* Li2AgSb (space group F-43m, cubic): DFT-HSE06 theoretical smallest direct band-gap energy E_g,dir 0.91 eV
* β-InSe (space group P6_3/mmc, hexagonal): a fit to the RPA's screening (on r2SCAN's bands) inverse screening length 1.16 Å⁻¹
* Mg3N2 (space group Pn-3m, cubic): DFT-r2SCAN crystal density 2.67 g/cm³, energy above the lowest-energy combination of other phases 434 meV/atom, atomisation energy per atom 3.43 eV/atom; vs experimental value: Mg3N2 (Ia-3): cohesive energy 442.96 kcal/mol (enthalpy of atomisation at 298.15 K); Mg3N2 (Mn2O3 type, Ia-3): density 2.712 g/cm³
* SrPd2Bi2 (100) (space group P2_1/m, monoclinic): DFT-r2SCAN workfunction 3.91 eV
* MgZr6O12 (space group R-3, rhombohedral): DFT-r2SCAN net magnetic moment μ 0.10 Bohr magnetons per atom
* MgZr2Ag (space group P4/mmm, tetragonal): DFT-r2SCAN crystal density 6.30 g/cm³, energy above the lowest-energy combination of other phases 139 meV/atom, atomisation energy per atom 3.96 eV/atom, density of states at the Fermi level 0.73 per eV per atom
* ZrMnPt6 (space group P4/mmm, tetragonal): DFT-r2SCAN net magnetic moment μ 0.62 Bohr magnetons per atom
* Ca2(O2)F2 (space group C2/m, monoclinic): r2SCAN+rVV10 atomic volume 12.9 Å^3/atom
* YCuTe2 (space group P3m1, trigonal): DFT-r2SCAN shear elastic modulus 26 GPa, Young modulus 68 GPa
* NbV3O8 (space group Cm): r2SCAN+U net magnetic moment μ 0.00 Bohr magnetons per atom
* Nb5Se2 (space group I4/mmm, tetragonal): optB86b-vdW crystal density 7.88 g/cm³, energy above the lowest-energy combination of other phases 17 meV/atom, density of states at the Fermi level 0.78 per eV per atom
* Pb2HfZrO6 (space group R3): DFT-r2SCAN (remark: with spin-orbit coupling) energy above the lowest-energy combination of other phases 41 meV/atom
* Mn2Fe3 (11-3) (space group C2/c, monoclinic): DFT-r2SCAN workfunction 4.01 eV
* rosiaite-type MnSb2O6 (0001): r2SCAN+U ionization energy 6.45 eV
* TiNiPt6 (space group P4/mmm): r2SCAN+DMFT at 600 K with a fixed double counting, paramagnetic band gap of the paramagnetic state from DMFT 0.0 eV, DMFT mass enhancement 1.32, Sommerfeld coefficient γ per formula unit from DMFT 23.4 mJ/(mol K²), largest instantaneous local magnetic moment along one axis from DMFT 1.53 μ_B, largest screened local moment along one axis from paramagnetic DMFT 0.43 μ_B
* K2NaAlP2 (space group Ibam): diffusion Monte Carlo on cohesion (with LDA's fixed nodes) DMC cohesive energy 2.90 eV/atom
* PbZrO4 (space group I4_1/a, tetragonal): derived from the RPA on formation and cohesion (on r2SCAN's orbitals) E_form(RPA) normalised by the number of O atoms -3.42 eV
* Zr2GeTe (space group P6_3/mmc, hexagonal): DFT-r2SCAN (remark: metallic, and in good metals electrons carry most of the heat) mean sound velocity (Debye average) 3.14 km s⁻¹, highest acoustic velocity v_max over all propagation directions 5.53 km s⁻¹, slowest speed of sound in any crystal direction 2.41 km s⁻¹, polycrystalline acoustic impedance 35.5 MRayl, minimum lattice thermal conductivity at 300 K (Cahill model) 0.69 W/(m K)
* Cu3ScSe3 (space group R-3, rhombohedral): DFT-r2SCAN (remark: the crystal is unstable) reaction energy for release of solid selenium 0.31 eV per Se atom
* Sm3Co2Ge3 (001) (space group Cmcm, orthorhombic): DFT-r2SCAN surface energy γ 1.09 J/m²
* ScBr2Cl (space group C2/m, monoclinic): r2SCAN+rVV10 atomic volume 29.0 Å^3/atom
* SrYScTe4 (space group Pnma): r2SCAN+rVV10 K_0 47 GPa
* Li2BaP2 (space group I4/mmm): r2SCAN+rVV10 crystal density 3.59 g/cm³, energy above the lowest-energy combination of other phases -30 meV/atom, atomisation energy per atom 3.52 eV/atom
* CaBeSi2As4 (space group I-4): DFT-r2SCAN atomic volume 22.9 Å^3/atom
* Cu2Mg(PO4)2 (space group P1, triclinic): derived from the RPA on the spins' coupling (on r2SCAN+U's orbitals) RPA energy of the ferromagnetic state relative to the most stable antiparallel order 2.4 meV per magnetic atom
* TiMn2B4 (space group Immm, orthorhombic): DFT-r2SCAN shear elastic modulus 220 GPa, Young modulus 506 GPa
* Mg3NbRh4 (space group Pmmm), (010) surface: DFT-r2SCAN surface energy γ 1.76 J/m²
* Mn2Al (space group I4/mmm): DFT-r2SCAN shear elastic modulus 76 GPa, Young modulus 176 GPa
* MgZr3Zn4 (space group I4/mmm): DFT-r2SCAN net magnetic moment μ 0.00 Bohr magnetons per atom
* LaZrTa3O11 (space group C2): GW (G0W0@HSE06) theoretical bandgap 5.74 eV
* Ir2Si3 (10-14) (space group R-3c, rhombohedral): DFT-r2SCAN surface energy γ 1.18 J/m²
* AcAlO3 (space group Pm-3m, cubic): TASK theoretical E_g^dir − E_g (TASK) 0.00 eV